With DFT (r2SCAN), we obtain for K$_{2}$As$_{4}$S$_{7}$ [C2/c, #15] a mean distance from the As site to its first shell of neighbours of 2.380 Å. With DFT (LDA), we obtain for Al$_{3}$B$_{3}$N$_{4}$As$_{2}$ [Cm, #8] a mean distance from the As site to its first shell of neighbours of 1.958 Å. Calculations on As$_{2}$S$_{3}$ [C2/m, #12] with PBE+D3(BJ) yield a mean distance from the As site to its first shell of neighbours of 2.499 Å.